Sn2Se (space group P63/mmc) by HSE06 (remark: without LO-TO splitting) → maximum zone-center phonon frequency (no LO-TO splitting) 143 cm^-1
Cu2SnS3 (space group Imm2), +2% biaxial strain in the (001) plane by PBEsol (remark: without LO-TO splitting) → maximum zone-center phonon frequency (no LO-TO splitting) 333 cm^-1
sodium tetrachlorozincate (space group Cmmm) by r2SCAN (remark: without LO-TO splitting) → maximum zone-center phonon frequency (no LO-TO splitting) 237 cm^-1
Ca3GeO (space group Imma) by vdW-DF-cx (remark: without LO-TO splitting) → maximum zone-center phonon frequency (no LO-TO splitting) 390 cm^-1
La2PdSi3 (space group Pmm2), +3% biaxial strain in the (001) plane by PBEsol (remark: without LO-TO splitting) → maximum zone-center phonon frequency (no LO-TO splitting) 402 cm^-1
K4GaBr5 (space group I4) by HSE06 (remark: without LO-TO splitting) → maximum zone-center phonon frequency (no LO-TO splitting) 120 cm^-1
beta-bismuth sesquioxide by r2SCAN (remark: without LO-TO splitting) → maximum zone-center phonon frequency (no LO-TO splitting) 634 cm^-1
ZrSn2S2Se4 (space group C2/m), at 0.5 GPa by r2SCAN+D3(BJ) (remark: without LO-TO splitting) → maximum zone-center phonon frequency (no LO-TO splitting) 310 cm^-1